When the reaction Al(Me-amd)Cl2* → AlCl2* + Me-amd* on Al/Sc-terminated Al3Sc(111) (Me-amd: N,N'-dimethylacetamidinate) is calculated with r2SCAN+rVV10//rev-vdW-DF2 (remark: the same calculation in rev-vdW-DF2 missed its lab check; a pose with a barely broken bond is lower), the reaction barrier measured from the adsorbed reactant is 0.42 eV. We ran rev-vdW-DF2 on the reaction SiH3SiH2SiH2* → SiH3SiH2* + SiH2* on Si/Ti-terminated C54-TiSi2(131) (axes a < b < c) (remark: this method missed its lab check; a bond is so stretched that an adsorbate may be little more than its pieces; the barrier may be too low, as DFT didn't follow the whole path) and found that its reaction barrier measured from the adsorbed reactant is 0.74 eV.